Calculated properties

Au4Hf3O8 (R-3m) was studied in HSE06, where its calculated band gap equals 2.60 eV.
Within r2SCAN, CaN7 (R-3m) is found to have a calculated band gap of 0.00 eV.